Formula & Case & Functional & Remark & Energy relative to the wurtzite phase [meV per formula unit] \\
\hline
NaCl-type Al$_{0.75}$Sc$_{0.25}$N with 4.17% Ca and 4.17% Si substitution on the cation sublattice & zero stress, one Al$_{32}$Sc$_{12}$Si$_{2}$Ca$_{2}$N$_{48}$ special quasirandom structure (SQS) & DFT (LDA) & the same calculation in r2SCAN+rVV10 missed its lab check & 94.0 \\
rock salt Zn0.67Mg0.33O with La on 12.5% of the cation sites and compensating vacancies on 6.25% of the cation sites & stress-free, one quasi-random Zn23Mg16La6O48 cell & HSE06 on r2SCAN+rVV10 geometries & the same calculation in r2SCAN+rVV10 missed its lab check & 93.8 \\
NaCl-type GaN with 8.33% Li and 16.7% Zr substitution on the cation sublattice & zero stress, one Ga$_{36}$Zr$_{8}$Li$_{4}$N$_{48}$ special quasirandom structure (SQS) & HSE06 on r2SCAN+rVV10 geometries & the same calculation in r2SCAN+rVV10 missed its lab check & 521.6 \\
rock-salt ZnO with 4.17% Ge substitution and 4.17% compensating cation vacancies (both per cation site) & zero stress, one Zn$_{44}$Ge$_{2}$O$_{48}$ special quasirandom structure (SQS) & DFT-r2SCAN & the same calculation in r2SCAN+rVV10 missed its lab check & 141.1 \\
Mn-substituted ZnO in the layered hexagonal phase, kept flat, with Mn at 16.7% cation-site occupancy & zero stress, one Zn$_{40}$Mn$_{8}$O$_{48}$ special quasirandom structure (SQS) & DFT-r2SCAN & not checked against measurements; a structure has almost no gap, so the k-mesh may be too coarse; sensitive to the k-mesh or electronic state & 100.4 \\
rock salt AlN with Y on 16.7% of the cation sites & stress-free, one quasi-random Al40Y8N48 cell & DFT-r2SCAN & the same calculation in r2SCAN+rVV10 missed its lab check & 461.8 \\
Li-V co-doped h-BN-like AlN (8.33% Li, 8.33% V of cation sites), constrained to be planar & zero stress, one Al$_{40}$Li$_{4}$V$_{4}$N$_{48}$ special quasirandom structure (SQS) & DFT (LDA) & not checked against measurements; a structure has almost no gap, so the k-mesh may be too coarse & 33.3 \\
layered hexagonal (held flat) AlN with In on 12.5% of the cation sites and La on 12.5% of the cation sites & stress-free, one quasi-random Al36In6La6N48 cell & DFT-PBEsol & not checked against measurements & 266.1 \\
Ga-Gd co-doped h-BN-like AlN (12.5% Ga, 12.5% Gd of cation sites), constrained to be planar & zero stress, one Al$_{36}$Ga$_{6}$Gd$_{6}$N$_{48}$ special quasirandom structure (SQS) & DFT (LDA) & not checked against measurements & 226.5 \\
rock salt GaN with Mg on 4.17% of the cation sites and Ge on 4.17% of the cation sites & stress-free, one quasi-random Ga44Mg2Ge2N48 cell & r2SCAN+rVV10 & this method missed its lab check & 835.0 \\
zinc blende Zn0.67Mg0.33O with uncompensated vacancies on 4.17% of the O sites & stress-free, one quasi-random Zn32Mg16O46 cell & DFT (LDA) & not checked against measurements & 24.9 \\
zincblende Al$_{0.67}$Sc$_{0.33}$N with 8.33% of the cations replaced by Hf and 8.33% of the anions by C & zero stress, one Al$_{28}$Sc$_{16}$Hf$_{4}$C$_{4}$N$_{44}$ special quasirandom structure (SQS) & DFT (LDA) & not checked against measurements & 150.6 \\
zinc blende AlN with Mg on 6.25% of the cation sites and Mo on 2.08% of the cation sites & stress-free, one quasi-random Al44Mg3MoN48 cell & DFT-PBEsol & not checked against measurements & 36.8 \\
cubic zinc-blende GaN with 6.25% of the cations substituted by Mg and 2.08% by W & zero stress, one Ga$_{44}$Mg$_{3}$WN$_{48}$ special quasirandom structure (SQS) & DFT-PBEsol & not checked against measurements & 6.2 \\
zincblende ZnO with 8.33% In and 4.17% charge-compensating vacancies on the cation sublattice & zero stress, one Zn$_{42}$In$_{4}$O$_{48}$ special quasirandom structure (SQS) & HSE06 on r2SCAN+rVV10 geometries & not checked against measurements & 24.1 \\
cubic zinc-blende GaN with 16.7% of the cations substituted by Zn and 16.7% by Sn & zero stress, one Ga$_{32}$Zn$_{8}$Sn$_{8}$N$_{48}$ special quasirandom structure (SQS) & HSE06 on r2SCAN+rVV10 geometries & not checked against measurements & -2.9 \\
rock-salt ZnO with 4.17% Zr substitution and 4.17% compensating cation vacancies (both per cation site) & zero stress, one Zn$_{44}$Zr$_{2}$O$_{48}$ special quasirandom structure (SQS) & DFT (LDA) & the same calculation in r2SCAN+rVV10 missed its lab check & 128.8 \\
NaCl-type AlN with 6.25% Mg and 2.08% W substitution on the cation sublattice & zero stress, one Al$_{44}$Mg$_{3}$WN$_{48}$ special quasirandom structure (SQS) & DFT (LDA) & the same calculation in r2SCAN+rVV10 missed its lab check & 139.2 \\
Li-Si co-doped h-BN-like GaN (8.33% Li, 16.7% Si of cation sites), constrained to be planar & zero stress, one Ga$_{36}$Si$_{8}$Li$_{4}$N$_{48}$ special quasirandom structure (SQS) & DFT-r2SCAN & not checked against measurements & 484.8 \\
vacancy-compensated layered hexagonal GaN (buckling fixed at zero, 18.8 cation% Mg, 6.25% of N sites vacant) & zero stress, one Ga$_{39}$Mg$_{9}$N$_{45}$ special quasirandom structure (SQS) & DFT (LDA) & not checked against measurements; a structure has almost no gap, so the k-mesh may be too coarse & 311.9 \\
NaCl-type GaN with 4.17% Sr and 4.17% Ge substitution on the cation sublattice & zero stress, one Ga$_{44}$Sr$_{2}$Ge$_{2}$N$_{48}$ special quasirandom structure (SQS) & HSE06 on r2SCAN+rVV10 geometries & the same calculation in r2SCAN+rVV10 missed its lab check & 904.3 \\
cubic zinc-blende Al$_{0.75}$Sc$_{0.25}$N with 4.17% of the cations substituted by Zn and 4.17% by Si & zero stress, one Al$_{32}$Sc$_{12}$Si$_{2}$Zn$_{2}$N$_{48}$ special quasirandom structure (SQS) & DFT-PBEsol & not checked against measurements & 94.7 \\
zinc blende AlN with Be on 25% of the cation sites and Hf on 25% of the cation sites & stress-free, one quasi-random Al24Be12Hf12N48 cell & HSE06 on r2SCAN+rVV10 geometries & not checked against measurements & 132.9 \\
Sr-Zr co-doped h-BN-like AlN (8.33% Sr, 8.33% Zr of cation sites), constrained to be planar & zero stress, one Al$_{40}$Sr$_{4}$Zr$_{4}$N$_{48}$ special quasirandom structure (SQS) & r2SCAN+rVV10 & not checked against measurements & 262.8 \\
B-Y co-doped h-BN-like AlN (8.33% B, 8.33% Y of cation sites), constrained to be planar & zero stress, one Al$_{40}$B$_{4}$Y$_{4}$N$_{48}$ special quasirandom structure (SQS) & DFT-r2SCAN & not checked against measurements & 278.2 \\
zincblende AlN with 8.33% of the cations replaced by Si and 8.33% of the anions by C & zero stress, one Al$_{44}$Si$_{4}$C$_{4}$N$_{44}$ special quasirandom structure (SQS) & DFT-r2SCAN & not checked against measurements & 34.7 \\